Simulation summary

| Crystal | Space group | Case | Theory | Remark | Result |
|---|---|---|---|---|---|
| HfGeO4 | P-4m2 | at 16 GPa | r2SCAN | doubtful | hole mass (harmonic mean over directions) 1.504 m_e |
| orthorhombic Fe3B | #63 | - | PBEsol | - | spin polarisation near the Fermi level -3.04 %; largest spin moment on one atom 2.149 μB |
| tetragonal NiCuAl3 | #107 | - | r2SCAN | - | density of states within about 0.2 eV of the Fermi level 0.376 states/eV per atom |
| tetragonal LuNbS4 | #119 | pressurized to 3 GPa | RPBE | - | density of states within about 0.2 eV of the Fermi level 0.153 states/eV per atom |
| tetragonal WS3 | #129 | - | PET-OMAD-S (machine-learned potential) | doubtful: it relaxed to a cell whose proportions differ from the given one's by over 8% | shear modulus (Hill average) 11.55 GPa; Young's modulus (Hill average) 29.78 GPa; elastic constant C11 86.55 GPa; elastic constant C12 57.36 GPa; elastic constant C13 8.36 GPa; elastic constant C33 10.33 GPa |
| trigonal TiWC | #156 | biaxial ε_∥ = -1%, (10-10) plane | PBEsol | - | volume 12.2 Å³ per atom |
| ZrTa2Si6 | C222 | - | PBE | - | formation energy -0.50 eV per atom |
| monoclinic ordered GaAs0.75P0.25 | #8 | - | PBEsol | - | lattice constant a 14.70 Å; lattice constant b 3.953 Å; lattice constant c 6.836 Å; density 5.048 g/cm³; mean distance to the nearest neighbour 2.405 Å; β of the conventional cell 117.7 ° |